Computed values

- PdAuSb4 (P4/mmm): r2SCAN meta-GGA bulk modulus B0 86 GPa
- NbRu5PtAl5 (I-4m2): r2SCAN meta-GGA bulk modulus B0 228 GPa
- CaMgSc8Cd2Zn4 (P2/m): MACE-MPA-0 (machine-learned potential) bulk modulus B0 54 GPa
- Co3Pd2Si5 (P4/mmm): PET-OMat-S (machine-learned potential) bulk modulus B0 162 GPa
- BeMgO2 (I-42d): PET-OMat-S (machine-learned potential) bulk modulus B0 151 GPa
- rock-salt HfN: MACE-MPA-0 (machine-learned potential) bulk modulus B0 283 GPa [expt.: bulk modulus = 306 GPa (rock salt, from single-crystal elastic constants)]
- Ta2Ir (I4/mmm): PET-OMat-S (machine-learned potential) bulk modulus B0 218 GPa
- Ag2CuSnS4 (I-42m): PET-OMat-S (machine-learned potential) bulk modulus B0 59 GPa
- ZrFeC2 (P4/nmm): DFT (PBEsol) bulk modulus B0 271 GPa
- Co2BC (P-6m2): SevenNet-l3i5 (machine-learned potential) bulk modulus B0 438 GPa
- TiW2Mo3Co7 (R3m): PET-OMat-S (machine-learned potential) bulk modulus B0 219 GPa
- USi3 (Pm-3m): r2SCAN meta-GGA bulk modulus B0 137 GPa
- La3Fe2Ge4 (C2/m): MACE-MPA-0 (machine-learned potential) bulk modulus B0 66 GPa
- Mg4In2AsPN8 (Pm): PET-OMat-S (machine-learned potential) bulk modulus B0 133 GPa
- Ag2BrI (P4/mmm): PET-OMat-S (machine-learned potential) bulk modulus B0 35 GPa
- MnPt3Pd (Imm2): MACE-MPA-0 (machine-learned potential) (remark: not the ground state) bulk modulus B0 206 GPa
- ordered Mg0.25Cd0.25Hg0.5Te (Pmm2): DFT (PBEsol) bulk modulus B0 40 GPa
- PtCu6 (R-3): HSE06 hybrid DFT bulk modulus B0 145 GPa
- MoAu7 (P-6m2): PET-OMat-S (machine-learned potential) bulk modulus B0 135 GPa
- Ba2GeTe3 (P-3m1), cell parameters taken from Ba2SnTe3: DFT-LDA bulk modulus B0 36 GPa
- ZrTiSnS6 (R3): PET-MAD-S 1.6+D3(BJ) (machine-learned potential) bulk modulus B0 37 GPa
- RuSbP (Pmn21): DFT (PBEsol) bulk modulus B0 162 GPa
- HfNiPb (Pnma): PET-OMat-S (machine-learned potential) bulk modulus B0 76 GPa
- CeIrAl4Ga2 (P4/mmm): PET-OMat-S (machine-learned potential) bulk modulus B0 89 GPa
- MgZrIrRh (P-42m): DFT (PBEsol) bulk modulus B0 174 GPa
- ScOF (R-3m): SevenNet-0 (machine-learned potential) bulk modulus B0 130 GPa
- La4N2O3 (C2/m): SevenNet-l3i5 (machine-learned potential) bulk modulus B0 84 GPa
- La4In2O (I4/mmm): MACE-MPA-0 (machine-learned potential) bulk modulus B0 52 GPa
- SrSn2Te3 (P-3m1): r2SCAN meta-GGA bulk modulus B0 40 GPa
- C5H7Br2N5 (Pnma): rVV10 bulk modulus B0 21 GPa
- CaCoAgSi2 (I-4m2): r2SCAN meta-GGA bulk modulus B0 97 GPa
- HfSnSi2O8 (I-4m2): SevenNet-l3i5+D3(BJ) (machine-learned potential) bulk modulus B0 212 GPa